## BN [F-43m], interstitial O, neutral
r2SCAN results
nearest-neighbor O–N distance: 1.32 Å
k_stretch(O–N) for the nearest N: 51.2 eV/Å²
O-B bond length (2 nearest B atoms): 1.44 Å
harmonic oxygen–boron stretch constant for the 2 closest boron atoms: 17.5 eV/Å²